LaCrP₂O₈ in P3̄, #147, neutral Hᵢ, 36-atom supercell, referenced to the pure elements by GGA-PBEsol → formation energy 1.73 eV
Sc₂Ni₂Si in Immm, #71, Ga_Si, x_Ga = 16.7% by r²SCAN → N(E) within ~0.4 eV of EF 0.690 states/eV per atom
Ta7NbPb in Imm2 by HSE (remark: doubtful: the cells may differ in a second way, such as a distortion that only some of them made, so their differences needn't come from the stated change) → N(E) within ~0.4 eV of EF 0.608 states/eV per atom, ΔH_mix relative to Nb₈Pb (I4/mmm) and Ta₈Pb (I4/mmm) -10.78 meV atom⁻¹
Cu₇In₆ in R3̄m, #166, (101̄1) facet, t_film = 8.9 Å by PET-MAD-S 1.6 (machine-learned potential) → surface energy σ 0.71 J/m2
In3SbTe2 in Immm, (100) surface, 8.6 Å film by r²SCAN → mean NN distance 2.919 Å, z_max − z_min of the slab's atomic positions 8.433 Å, separation of the closest pair of atoms 2.868 Å
Sc₃Ni₂Ga in P4/mmm, #123, Cu_Ni, 1 of 8 replaced by r²SCAN+rVV10 → N(E) within ~0.4 eV of EF 0.596 states/eV per atom
Na2Cu2CrTe4 in C2/m, (010) surface, 7.9 Å film by GGA-PBEsol → magnetization M 0.31 μB/atom
FePd₃ in I4/mmm, #139, neutral Pd_Fe, supercell size: 32 atoms by GGA-PBEsol → N(E) within ~0.4 eV of EF 0.961 states/eV per atom, DOS spin polarization near EF -28.38 %, total spin magnetic moment of the cell 29.34 Bohr magnetons, largest local magnetic moment (spin contribution) 3.312 Bohr magnetons
Co₂ZrSi₂ in I4/mmm, #139, Zn_Zr, 1 of 5 replaced by r²SCAN+rVV10 → N(E) within ~0.4 eV of EF 0.460 states/eV per atom
layered LiMoO2 in R-3m by GGA-PBEsol → mean atomic volume 8.8 Å³ per atom
Ag₄TeO₄S in P2₁3, #198, Fe_Ag (6-fold site), 1 of 16 replaced by CAM-B3LYP → total spin magnetic moment of the cell 3 Bohr magnetons, largest local magnetic moment (spin contribution) 3.447 Bohr magnetons
La₃RhPt₂In₃ in P6̄2m, #189, (101̄0) facet, t_film = 19.9 Å by r²SCAN → surface energy σ 1.14 J/m2
Ba₃Sc₂WO₉ in P3̄m1, #164, neutral V_O (next to 2 Sc), supercell size: 30 atoms by r²SCAN (remark: doubtful) → total spin magnetic moment of the cell 1.972 Bohr magnetons
InGa3Te2Se2 in Cm, sheet, 2 layers by MS0 (remark: doubtful) → conduction band minimum below the vacuum level 4.65 eV
A15 V₃Au by AM05 → N(E) within ~0.4 eV of EF 1.421 states/eV per atom
Sc₆CoTe₂ in P6̄2m, #189, neutral Te_Sc (13-fold site), 27-atom supercell, referenced to the pure elements by MACE-MPA-0 (machine-learned potential) → formation energy -0.21 eV
ZrMn₂P₂ in I4/mmm, #139, (1 0 0) facet, t_film = 7.6 Å by r²SCAN-L (remark: doubtful) → work function φ 4.41 eV
NpAs in Fm-3m by GGA-PBEsol → N(E) within ~0.4 eV of EF 3.145 states/eV per atom, DOS spin polarization near EF 90.16 %, largest local magnetic moment (spin contribution) 3.376 Bohr magnetons; vs expt.: ordered moment = 2.5 μB (for Np, 4.2 K)
Sc4ZrZn in P4/mmm, (110) surface, 9.1 Å film by vdW-DF-C09 → work function φ 2.62 eV
Pd4Fe7PtCo4Ni4 in I4mm by GGA-PBEsol → mean atomic volume 12.0 Å³ per atom
Ti₅NbAl₂C₄ in P3m1, #156, neutral V_C (site 4 of 4), supercell size: 48 atoms by GGA-PBEsol → N(E) within ~0.4 eV of EF 0.375 states/eV per atom
Ca₂ZrO₄ in Pbam, #55, (1 0 0) facet, t_film = 5.7 Å by r²SCAN → conduction band minimum below the vacuum level 2.85 eV
InGa₃PAs₃ in Pmm2, #25, neutral As_In, 32-atom supercell, referenced to the pure elements by SevenNet-0 (machine-learned potential) → formation energy 0.93 eV
CaAu₆Zn₆ in P6/mmm, #191, neutral V_Zn, supercell size: 39 atoms by HSE → N(E) within ~0.4 eV of EF 0.291 states/eV per atom